First-principles data

Tl4O3 [No. 11], 2D slab, 1 monolayer by rev-vdW-DF2 => valence band maximum below the vacuum level 4.79 eV
SnPb3I8, 2D slab by PBE => valence band maximum below the vacuum level 6.10 eV
Zn5Se2Te3(11-20) slab [No. 160], 4.3 Å thin film by WC => valence band maximum below the vacuum level 5.60 eV
3R-molybdenum(IV) selenide, 2D slab, 2-layer by PBE+D3(BJ) (remark: doubtful) => valence band maximum below the vacuum level 4.98 eV
HfSSe, neutral V_Hf (next to 1 S and 5 Se) in a sheet, 27-atom supercell by PBE (remark: doubtful) => valence band maximum below the vacuum level 6.17 eV
wurtzite AlN [P63mc], (11-20) surface, 6.3 Å film by PBE => valence band maximum below the vacuum level 5.83 eV; vs experiment: AlN (P63mc): ionisation energy = 9.5 eV (air-exposed epitaxial film, unchanged after sputter and anneal, synchrotron ARUPS)
LiNH2O3 [No. 14], 2D slab, 2-layer by r²SCAN => valence band maximum below the vacuum level 5.96 eV
BaTeS2(100) slab [No. 113], 10.8 Å thin film by PBE => valence band maximum below the vacuum level 5.05 eV